{"compound": "AlAs", "space_group": "F-43m", "system": "S on As's site at the Al core of the 30° Shockley partial, Burgers vector 1/6⟨112⟩, line along ⟨110⟩, glide plane (111), core structure: glide set, with its core atoms paired along the line, one defect per 16.1 Å of line", "method": "DFT (r2SCAN)", "distance from S to its nearest atom (at the core, charge +1) [Å]": 2.40, "Löwdin charge of S (at the core, charge +1) [e]": -0.23, "distance of its best site from the core's centre (charge +1) [Å]": 3.0, "excess Voronoi volume of its best site in the clean core (charge +1) [%]": -1.0}
{"compound": "cubic germanium", "space_group": "Fd3̄m", "system": "sulfur replacing germanium at the Shockley partial of 90° character, Burgers vector 1/6⟨112⟩, line along ⟨110⟩, glide plane (111), core structure: glide set, with the double-period reconstruction, one defect per 16.1 Å of line", "method": "DFT (r2SCAN)", "distance from S to its nearest atom (at the core, charge 0) [Å]": 2.31, "Löwdin charge of S (at the core, charge 0) [e]": -0.21, "distance of its best site from the core's centre (charge 0) [Å]": 0.8, "excess Voronoi volume of its best site in the clean core (charge 0) [%]": 1.5}
{"compound": "SiC", "space_group": "F-43m", "system": "S on C's site at the Si core of the 90° Shockley partial, Burgers vector 1/6⟨112⟩, line along ⟨110⟩, glide plane (111), core structure: glide set, with the double-period reconstruction, one defect per 12.3 Å of line", "method": "DFT (r2SCAN)", "distance from S to its nearest atom (at the core, charge +2) [Å]": 2.21, "Löwdin charge of S (at the core, charge +2) [e]": -0.07, "distance of its best site from the core's centre (charge +2) [Å]": 3.1, "excess Voronoi volume of its best site in the clean core (charge +2) [%]": 11.9}